DFT results

Al3As3Be2I4 in C2 by HSE06+D3 → net spin moment 0.00 Bohr magnetons per atom
1.15-micron-thick Al3GaAs3P with 1E15/cm³ doping by VASP (PBE) → reverse bias at breakdown 49.1 V, electron ionization threshold energy 2.72 eV